First-principles data

According to r2SCAN, an O atom (bonded to 4 Zn; 2.82 Å from the defect) at an O vacancy holding two H (charge 0; as two H on metals; the missing O was bonded to 1 Ga and 3 Zn; nearest metals Ga at 1.7 Å, Zn at 2.2 Å, Zn at 2.4 Å, Zn at 2.5 Å and Zn at 3.3 Å) in amorphous GaZnO_x (Ga/Zn = 1/2) (remark: such values missed their lab check; a learned potential made the glass; includes a lasting rearrangement of the glass) has a C_Q(¹⁷O) of -2.03 MHz and a quadrupolar asymmetry parameter η_Q of 0.75.
According to LAK on r²SCAN geometries, an O atom (bonded to 2 In, 1 Ga and 1 Zn; 3.00 Å from the defect) at an O vacancy holding one H (charge +1; as H on metal; the missing O was bonded to 1 In, 2 Ga and 1 Zn; nearest metals Ga at 1.8 Å, In at 2.3 Å, Ga at 2.8 Å, Zn at 2.9 Å and Zn at 3.2 Å) in amorphous indium gallium zinc oxide with an atomic ratio of In:Ga:Zn = 1:4:1 (remark: such values missed their lab check; a learned potential made the glass) has a C_Q(¹⁷O) of 1.15 MHz.
At the LAK on r²SCAN geometries level, an O atom (bonded to 1 In and 2 Ga; 2.77 Å from the defect) at interstitial H (charge -1; as H on metal; nearest metals Ga at 1.6 Å, Ga at 2.9 Å, In at 3.4 Å, In at 3.4 Å and Ga at 3.5 Å) in amorphous InGaO_x (In/Ga = 1/5) (remark: such values missed their lab check; a learned potential made the glass; usually not the lowest form at this charge) shows a C_Q(¹⁷O) of 4.64 MHz.
At the r2SCAN level, an O atom (bonded to 2 Ga at 1.84 to 1.90 Å) in glassy Ga₂O₃ (quenched structure 5, no defects) (remark: such values missed their lab check; a learned potential made the glass; the sign means little, as η is near 1) shows a C_Q(¹⁷O) of 5.21 MHz and a quadrupolar asymmetry parameter η_Q of 0.96.